{"compound": "tetragonal rubidium bromide RbBr₂", "space_group": "I4/mmm", "method": "r2SCAN+rVV10", "total magnetic moment per atom [μB/atom]": 0.00}
{"compound": "LiAlSiS4", "space_group": "I-4", "method": "r2SCAN+rVV10", "total magnetic moment per atom [μB/atom]": 0.00}
{"compound": "orthorhombic RbK₂Au₇ intermetallic", "space_group": "Cmmm", "method": "r2SCAN meta-GGA", "cell volume per atom [Å³ per atom]": 27.0}
{"compound": "hexagonal Ni₃Se₂S", "space_group": "P6₃/mmc", "method": "r2SCAN linear response", "magnon bandwidth from linear-response theory [meV]": 348, "θ_CW (linear response) [K]": -538, "magnon velocity from linear response [km s⁻¹]": 104.3}
{"compound": "tetragonal copper gallium chloride CuGaCl₄", "space_group": "P-42c", "method": "HSE06 hybrid DFT", "calculated minimum direct band gap [eV]": 3.83}
{"compound": "tetragonal magnesium ruthenium copper arsenide Mg₂RuCuAs₂", "space_group": "P4/nmm", "system": "spin-unpolarized", "method": "r2SCAN+rVV10", "cell volume per atom [Å³ per atom]": 16.7}
{"compound": "Rh3AgZn4", "space_group": "Im-3m", "method": "r2SCAN meta-GGA", "volumetric mass density [g/cm3]": 10.30, "formation energy with respect to competing phases [meV atom⁻¹]": -4, "E_coh per atom [eV atom⁻¹]": 3.53, "Fermi-level density of states [per eV per atom]": 0.20}
{"compound": "orthorhombic RhBi₃ intermetallic", "space_group": "Pnma", "method": "r2SCAN+D4", "total magnetic moment per atom [μB/atom]": 0.00}